Compound	Symmetry	System	Method	Remark	Result
NaCl-type GdBi	-	under biaxial strain of +1.6% in the (111) plane	LDA	-	average v_F 7.017 10⁵ m/s; largest atomic spin magnetic moment 7.049 μB
RuMn₂Pd	P4/mmm	-	PET-OMat-S (machine-learned potential)	doubtful: it relaxed to a cell whose proportions differ from the given one's by over 8%	mean atomic volume 14.1 Å^3/atom
epsilon-TiH2	I4/mmm	+1% biaxial strain in the (110) plane, other dimensions held	PET-OMat-S (machine-learned potential)	-	total energy per atom referenced to zero strain 1.007 meV/atom; average of the two in-plane principal stresses (tension taken as positive) 2.143 GPa
MnNiSe₂	R3m	cell parameters taken from MnNiTe₂	rev-vdW-DF2	-	net magnetization 0.79 μB/atom
Nb₂Cr₂CN	P4mm	-3% axial strain in the [100] direction	PET-OMAD-S (machine-learned potential)	-	total energy per atom referenced to zero strain 10.13 meV/atom; uniaxial tensile stress (negative in compression) -10.16 GPa
stannite Cu₂MnSnSe₄	I-42m	-	GGA-PBE	-	mean atomic volume 24.6 Å^3/atom
Pb₂BiTaO₆	Amm2	under biaxial strain of +3% in the (100) plane	GGA-PBEsol	-	lattice parameter a 7.915 angstrom; b-axis lattice constant 6.520 angstrom; c-axis length 6.712 angstrom; volumetric mass density 8.632 g cm⁻³; ⟨d_NN⟩ 2.078 angstrom; shortest Ta–neighbor distance in the first coordination shell 1.841 angstrom
Fe₇Co₅Ni₂	P2/m	-	GGA-PBEsol	-	net magnetization 2.05 μB/atom